DFT results

formula & symmetry & system & functional & remark & result \\
\hline
VNb$_{3}$TaN$_{5}$ & R3m & P = 8 GPa & r2SCAN meta-GGA & - & density of states within about 0.2 eV of the Fermi level 0.512 states/eV per atom \\
TaHf$_{2}$Y & Pmm2 & (001) in-plane biaxial strain of -2.4% & DFT (PBE) & - & density of states within about 0.2 eV of the Fermi level 1.081 states/eV per atom; energy relative to the unstrained cell 15.46 meV/atom; mean in-plane stress, positive in tension -4.301 GPa \\
GaInNAs & R3m & - & rSCAN & doubtful & density of states within about 0.2 eV of the Fermi level 0.270 states/eV per atom; mean Fermi velocity 3.612 10⁵ m/s \\
Co$_{5}$Fe$_{3}$ & Pmm2 & (010) in-plane biaxial strain of -1.6% & DFT (PBEsol) & doubtful & density of states within about 0.2 eV of the Fermi level 1.682 states/eV per atom; spin polarisation near the Fermi level 28.66 %; largest spin moment on one atom 1.399 μB; energy relative to the unstrained cell 8.758 meV/atom; mean in-plane stress, positive in tension -9.078 GPa \\
NiPtCoFe$_{3}$ & P3m1 & - & DFT (PBE) & - & density of states within about 0.2 eV of the Fermi level 0.867 states/eV per atom; spin polarisation near the Fermi level -34.99 %; largest spin moment on one atom 2.631 μB \\
GaPt$_{6}$Sb & P4/mmm & - & PW91 & - & density of states within about 0.2 eV of the Fermi level 0.403 states/eV per atom \\
Ti2PtAu & P4/mmm & - & DFT (PBEsol) & - & density of states within about 0.2 eV of the Fermi level 1.233 states/eV per atom \\
NbTiO$_{4}$ & R-3m & - & revPBE & - & density of states within about 0.2 eV of the Fermi level 0.615 states/eV per atom; spin polarisation near the Fermi level 97.50 %; largest spin moment on one atom 0.453 μB \\